Computed values

formula, symmetry, method, remark, average volume per atom [A^3/atom]
Ti5Cr, P-62m, SevenNet-0 (machine-learned potential), doubtful: it relaxed to a cell whose proportions differ from the given one's by over 8%, 16.3